Computed values

Q: What does r2SCAN+U give for MgRh2Ge2O8 (Imm2, no. 44)?
A: The density ρ is 5.69 g/cm3 and the energy relative to competing phases is 42 meV atom⁻¹.

Q: What does r2SCAN+rVV10 give for Cd2ZnS3 (Cmc21)?
A: The density ρ is 4.66 g/cm3, the energy relative to competing phases is 3 meV atom⁻¹ and the energy of cohesion is 3.11 eV/atom.

Q: What does r2SCAN+rVV10 give for Ce3BiTe2 (P-3m1)?
A: The density ρ is 7.25 g/cm3, the energy relative to competing phases is 4 meV atom⁻¹, the energy of cohesion is 4.95 eV/atom and the Fermi-level density of states is 0.83 per eV per atom.

Q: What does r2SCAN+rVV10 give for KInTe2 (I-42d, no. 122)?
A: The density ρ is 4.36 g/cm3, the energy relative to competing phases is 76 meV atom⁻¹ and the energy of cohesion is 2.95 eV/atom.

Q: What does r2SCAN meta-GGA give for Sc3Hf4N8 (C2/m, no. 12)?
A: The density ρ is 8.77 g/cm3, the energy relative to competing phases is 79 meV atom⁻¹, the energy of cohesion is 7.02 eV/atom and the Fermi-level density of states is 0.11 per eV per atom.

Task: estimate the r2SCAN meta-GGA result for NiIrSi (F-43m, no. 216).
Answer: density ρ 11.50 g/cm3, energy relative to competing phases -10 meV atom⁻¹, energy of cohesion 6.04 eV/atom and Fermi-level density of states 0.39 per eV per atom

Q: What does HSEsol give for CsErSe2 (R-3m, no. 166)?
A: The density ρ is 6.20 g/cm3 and the energy relative to competing phases is -85 meV atom⁻¹.

Task: estimate the rev-vdW-DF2 result for SbTeI (C2/m, no. 12).
Answer: density ρ 5.87 g/cm3 and energy relative to competing phases 10 meV atom⁻¹
In the lab, SbTeI (orthorhombic) shows a density of 5.96 g/cm³ (X-ray density).

Task: estimate the r2SCAN+rVV10 result for Hf5Te4 (I4/m, no. 87).
Answer: density ρ 10.86 g/cm3, energy relative to competing phases 10 meV atom⁻¹, energy of cohesion 5.57 eV/atom and Fermi-level density of states 0.57 per eV per atom

Q: What does r2SCAN meta-GGA give for Ta5Al3C (P6_3/mcm, no. 193)?
A: The density ρ is 11.95 g/cm3, the energy relative to competing phases is 42 meV atom⁻¹, the energy of cohesion is 6.87 eV/atom and the Fermi-level density of states is 0.298 per eV per atom.

Task: estimate the HSE06 hybrid DFT result for LiSn3AsTe5 (R3m, no. 160).
Answer: density ρ 6.02 g/cm3 and energy relative to competing phases 49 meV atom⁻¹

Task: estimate the r2SCAN meta-GGA result for ordered ZnTe0.8Se0.2 (I-4, no. 82).
Answer: density ρ 5.57 g/cm3, energy relative to competing phases 9 meV atom⁻¹ and energy of cohesion 2.51 eV/atom

Task: estimate the DFT (PBEsol) result for Ba2PtAl (R3m, no. 160).
Answer: density ρ 5.65 g/cm3, energy relative to competing phases 45 meV atom⁻¹ and Fermi-level density of states 1.12 per eV per atom

Q: What does r2SCAN+rVV10 give for orthorhombic ZnSnN2 (Pna2_1, no. 33)?
A: The density ρ is 6.58 g/cm3, the energy relative to competing phases is -104 meV atom⁻¹ and the energy of cohesion is 3.81 eV/atom.

Task: estimate the r2SCAN meta-GGA result for LaPdSn3 (Cmmm, no. 65).
Answer: density ρ 7.69 g/cm3, energy relative to competing phases 0 meV atom⁻¹, energy of cohesion 4.26 eV/atom and Fermi-level density of states 0.28 per eV per atom

Q: What does vdW-DF3-opt2 give for ordered Ta0.25Nb0.75Te2 (P2/m, no. 10)?
A: The density ρ is 7.74 g/cm3, the energy relative to competing phases is 43 meV atom⁻¹ and the Fermi-level density of states is 0.46 per eV per atom.